* MnTi3 (space group #71): r2SCAN+DMFT at 600 K with a fixed double counting, paramagnetic, with an assumed rate for phonons (remark: with mostly assumed scattering) ρ_DMFT(600 K) 51 micro-ohm cm, Seebeck coefficient S at T = 600 K from dynamical mean-field theory 11.9 μV/K
* Fe2NdP2 (space group #139): r2SCAN+DMFT at 600 K with a fixed double counting, paramagnetic, with an assumed rate for phonons (remark: with mostly assumed scattering) ρ_DMFT(600 K) 52.3 micro-ohm cm, paramagnetic DMFT Seebeck coefficient at 600 K -30 μV/K
* YFe6Ga6 (space group Immm): r2SCAN+DMFT at 600 K with a fixed double counting, paramagnetic, with an assumed rate for phonons ρ_DMFT(600 K) 146 micro-ohm cm, Seebeck coefficient S at T = 600 K from dynamical mean-field theory -5.2 μV/K
* Fe2IrGa (space group F-43m): r2SCAN+DMFT at 600 K with a fixed double counting, paramagnetic, with an assumed rate for phonons ρ_DMFT(600 K) 160 micro-ohm cm, paramagnetic DMFT Seebeck coefficient at 600 K -12 μV/K
* Tc4FeAl5 (space group Pmmm): r2SCAN+DMFT at 600 K with a fixed double counting, paramagnetic, with an assumed rate for phonons (remark: with mostly assumed scattering) ρ_DMFT(600 K) 20 micro-ohm cm
* CuAl2-type dimanganese boride: r2SCAN+DMFT at 600 K with a fixed double counting, paramagnetic, with an assumed rate for phonons (remark: with mostly assumed scattering) ρ_DMFT(600 K) 37 micro-ohm cm
* Co2LaGe2 (space group #139): r2SCAN+DMFT at 600 K with a fixed double counting, paramagnetic, with an assumed rate for phonons (remark: with mostly assumed scattering) ρ_DMFT(600 K) 51.6 micro-ohm cm, paramagnetic DMFT Seebeck coefficient at 600 K 0.0 μV/K
* V2NbO7 (space group #205): r2SCAN+DMFT at 600 K, paramagnetic, with an assumed rate for phonons (remark: with mostly assumed scattering) ρ_DMFT(600 K) 305 micro-ohm cm, Seebeck coefficient S at T = 600 K from dynamical mean-field theory -15.8 μV/K
* Co6ScGe6 (space group #191): r2SCAN+DMFT at 600 K with a fixed double counting, paramagnetic, with an assumed rate for phonons (remark: with mostly assumed scattering) ρ_DMFT(600 K) 55 micro-ohm cm, Seebeck coefficient S at T = 600 K from dynamical mean-field theory 15.6 μV/K
* RuMgO4 (space group #13): r2SCAN+DMFT at 600 K, paramagnetic, with an assumed rate for phonons ρ_DMFT(600 K) 385 micro-ohm cm, Seebeck coefficient S at T = 600 K from dynamical mean-field theory -9.2 μV/K
* Mn3MoW2B4 (space group #38): r2SCAN+DMFT at 600 K with a fixed double counting, paramagnetic, with an assumed rate for phonons ρ_DMFT(600 K) 93 micro-ohm cm, paramagnetic DMFT Seebeck coefficient at 600 K 8 μV/K
* Ni4Fe5 (space group #139), double counting: fixed, bands: r2scan, kelvin: 600: r2SCAN+DMFT at 600 K with a fixed double counting, paramagnetic, with an assumed rate for phonons ρ_DMFT(600 K) 80 micro-ohm cm, Seebeck coefficient S at T = 600 K from dynamical mean-field theory -3.3 μV/K
* FeHfGe (space group #189): r2SCAN+DMFT at 600 K with a fixed double counting, paramagnetic, with an assumed rate for phonons ρ_DMFT(600 K) 184 micro-ohm cm
* Fe5Pd (space group Cmmm): r2SCAN+DMFT at 600 K with a fixed double counting, paramagnetic, with an assumed rate for phonons ρ_DMFT(600 K) 82 micro-ohm cm, Seebeck coefficient S at T = 600 K from dynamical mean-field theory -2 μV/K
* Mn3As (space group #63), double counting: fixed, bands: r2scan, kelvin: 600: r2SCAN+DMFT at 600 K with a fixed double counting, paramagnetic, with an assumed rate for phonons ρ_DMFT(600 K) 188 micro-ohm cm, Seebeck coefficient S at T = 600 K from dynamical mean-field theory 0.7 μV/K
* Ru2Mn2Cu3CaO12 (space group #12): PBEsol+DMFT at 600 K, paramagnetic, with an assumed rate for phonons ρ_DMFT(600 K) 372 micro-ohm cm, Seebeck coefficient S at T = 600 K from dynamical mean-field theory -9.2 μV/K
* OsRu8 (space group #139): r2SCAN+DMFT at 600 K with a fixed double counting, paramagnetic, with an assumed rate for phonons (remark: with mostly assumed scattering) ρ_DMFT(600 K) 8.00 micro-ohm cm, Seebeck coefficient S at T = 600 K from dynamical mean-field theory 0.4 μV/K
* GaFe3Ta2 (space group #194): r2SCAN+DMFT at 600 K with a fixed double counting, paramagnetic, with an assumed rate for phonons ρ_DMFT(600 K) 96 micro-ohm cm
* NbV2S (space group I-42m), double counting: fixed, bands: r2scan, kelvin: 600: r2SCAN+DMFT at 600 K with a fixed double counting, paramagnetic, with an assumed rate for phonons (remark: with mostly assumed scattering) ρ_DMFT(600 K) 122 micro-ohm cm, Seebeck coefficient S at T = 600 K from dynamical mean-field theory -6.8 μV/K
* SmMn6Sn6 (space group P6/mmm): r2SCAN+DMFT at 600 K with a fixed double counting, paramagnetic, with an assumed rate for phonons ρ_DMFT(600 K) 217 micro-ohm cm, Seebeck coefficient S at T = 600 K from dynamical mean-field theory -0.8 μV/K
* GaFe3Ge2 (space group #191): r2SCAN+DMFT at 600 K with a fixed double counting, paramagnetic, with an assumed rate for phonons ρ_DMFT(600 K) 116 micro-ohm cm
* chromium arsenide (CrAs) (space group #194): r2SCAN+DMFT at 600 K with a fixed double counting, paramagnetic, with an assumed rate for phonons ρ_DMFT(600 K) 241 micro-ohm cm, Seebeck coefficient S at T = 600 K from dynamical mean-field theory -7.9 μV/K
* Co2Ge (space group Pnma): r2SCAN+DMFT at 600 K with a fixed double counting, paramagnetic, with an assumed rate for phonons (remark: with mostly assumed scattering) ρ_DMFT(600 K) 108 micro-ohm cm